Simulation summary

finite-field PBEsol run on α-cristobalite SiO2(101) with 4.9 single silanols per nm², those unreacted O-H bonds that were held in place (4 per cell) around the step O-H* + SiMe3(OEt) → O-SiMe2(OEt)* + CH4, 1.6 nm² cell (remark: not checked against measurements; the product may have lower forms; each bond is taken as a local mode) finished: combined infrared band strength of their stretches following the step, for polarisation normal to the surface = 24 km/mol
PBEsol ΔSCF on r2SCAN+rVV10 geometries run on clean (110) surface of tantalum, surface Ta atom (bonded to H and 10 Ta, and to C of the adsorbate; 0.1 Å above the adsorbate-free surface's top heavy atom; one of 3 alike) beside reacted MgCp2 (split into C10H8Mg (on Ta) and 2 × H (on Ta)), areal coverage of 0.81 per square nanometer (remark: its lab check passed, but had no case like this; other products may be lower) finished: BE(Ta 4f7/2) relative to the Fermi edge with single-line experimental calibration = 22.01 eV, XPS chemical shift of Ta 4f7/2 from the substrate component = 0.45 eV
LDA run on anatase-phase TiO2 with 2 Bi substituted for Ti and 1 O atom removed in a cell of 12 formula units, most stable configuration found, fully relaxed cell, P1 symmetry, ideal anatase axes with a ≤ b (remark: the same calculation in r2SCAN+rVV10 missed its lab check; the anatase cell is partly reconstructed) finished: proportion of the ionic dielectric response along b arising from the soft phonon = 0.16, fractional soft-mode contribution to ε_ion along c = 0.10
RPBE on r2SCAN geometries run on trinickel silicide [Pm-3m], Si-site Re (remark: not checked against measurements) finished: solution energy of Re relative to bulk Re and bulk Si = 2.20 eV
HSE06 run on hexagonal lanthanum oxide [P-3m1], La-site Zr paired with the O self-interstitial, minimum-energy configuration at every charge state (remark: not checked against measurements) finished: lowest of the three principal elastic dipole components, charge -1, Fermi level pinned to the VBM (positive = lattice dilation) = 1.9 eV, elastic dipole tensor, middle principal component, q = -1, EF at VBM, positive if the defect expands the lattice = 1.9 eV, maximum principal elastic dipole, charge -1, EF − E_VBM = 0 (positive for expansion) = 8.2 eV
r2SCAN-D4 on a saddle from the learned potential OrbMol-v2 run on gas-phase oxidative addition NbHCp2 + SiH2Cl2 → NbH(SiH2Cl)Cp2Cl (remark: not checked against measurements; DFT didn't confirm this saddle) finished: transition-state electronic energy relative to the separated reactants, triplet path = 118.3 kJ/mol
binary-encounter-Bethe (BEB) theory on G0W0 levels//ωB97X-D3(BJ) run on gaseous Ir(CO), name: carbonyliridium (remark: not checked against measurements) finished: 10 eV total electron ionisation (EI) cross-section = 0.421 Å², 12 eV total electron ionisation (EI) cross-section = 1.48 Å², 15 eV total electron ionisation (EI) cross-section = 2.93 Å², 20 eV total electron ionisation (EI) cross-section = 5.13 Å², 30 eV total electron ionisation (EI) cross-section = 8.00 Å², 50 eV total electron ionisation (EI) cross-section = 10.1 Å²
PBE0-D3(BJ)/SMD//B3LYP-D4 run on H3PO4 cleavage of the Si-O bond of Si(OH)3-OSi(CH3)3, a cluster model of a silylated oxide or low-k film, in water, 3 additional explicit H₂O, etchant at 1 mol L⁻¹, associative reaction path (remark: this method missed its lab check) finished: free energy of the pre-reaction complex with respect to the isolated reactants at 25 °C = 9.4 kJ/mol, Gibbs free energy at 25 °C of adduct intermediate Int1 referenced to the infinitely separated reactants = 59.9 kJ/mol, ΔG(separated reactants → TS2) at 25 °C (H transfer) = 66.7 kJ/mol, ΔG of the second intermediate vs. separated reactants (adduct, 25 °C) = 52.3 kJ/mol, ΔG(separated reactants → H-transfer TS3) at 25 °C = 70.8 kJ/mol, free energy of adduct intermediate IM3 with respect to the isolated reactants at 25 °C = 71.6 kJ/mol